Calculated properties

At the r²SCAN+rVV10 level, V-doped polar orthorhombic (Pca2_1) HfO2 with V on 12.5% of the cation sites and compensating vacancies on 3.12% of the cation sites (0 GPa, Hf27V4O64 quasirandom supercell, single configuration) shows an average volume per cation of 33.09 Å3 and a mean displacement of the anions along the polar axis from the cubic fluorite positions of 0.212 Å. According to rev-vdW-DF2//r²SCAN+rVV10, the reaction HfCpCl3 → Hf(C5H5)Cl2* + Cl* (HfCpCl3 = trichloro(cyclopentadienyl)hafnium) on amorphous HfO2 surface bearing 6.7 OH groups per nm² (1.19 nm² surface unit cell) (remark: r2SCAN+rVV10 missed its lab check on barriers; one patch of a glass that a learned potential made) has a barrier height measured from the adsorbed state of 0.69 eV and a transition-state energy referenced to the reactants at infinite separation of -1.26 eV. According to CCSD(T)//ωB97X-D3(BJ), the gas-phase ligand exchange Zn(CH3)2 + Si2H6 → ZnH(CH3) + CH3SiH2SiH3 (remark: not checked against measurements; its basis overbinds saddles with such heavy atoms, so the barrier is probably too low) has an activation enthalpy at 298 K relative to the separated reactants on the singlet surface of 136.7 kJ/mol. At the optB88-vdW//r²SCAN+rVV10 level, the reaction BuSH → SBu* + H* (by S-H scission, opening one of the surface's Si-N bonds; BuSH = butanethiol) on β-Si3N4(0001) with Si-H and NH surface densities of 6.0 and 6.0 nm⁻² (1.50 nm² surface unit cell) (remark: r2SCAN+rVV10 missed its lab check on barriers; a lower path may exist) shows a barrier height measured from the adsorbed state of 1.91 eV and a transition-state energy referenced to the reactants at infinite separation of 1.23 eV.